Simulation summary

Formula & Symmetry & Method & Result \\
\hline
orthorhombic MgSiN2 & Pna21 & AMSET without the carriers' screening of phonons (r2SCAN's bands fitted to HSE06's, with spin-orbit coupling) & mobility of holes at 600 K by AMSET 6 cm²/(V s); peak power factor with holes at 600 K by AMSET 6.3 μW/(cm K²); Seebeck coefficient with 10¹⁹ holes per cm³ at 600 K by AMSET 484 μV/K; peak figure of merit with holes at 600 K for an assumed lattice 0.33; mobility of holes at 600 K by AMSET along the second-best axis 4 cm²/(V s); rate at which polar phonons scatter holes in the pure crystal at 600 K 148.5 per ps \\
MoTi4Te4 & I4/m, No. 87 & r2SCAN+rVV10 & bulk modulus 49 GPa \\
AlGaBeTe4 & I-4, No. 82 & r²SCAN & net moment 0.00 μB/atom \\
AlCdAgTe3 & I-42d, No. 122 & DD-RSH-CAM with spin-orbit coupling & computed excess of the least direct gap over the band gap by DD-RSH-CAM 0.00 eV \\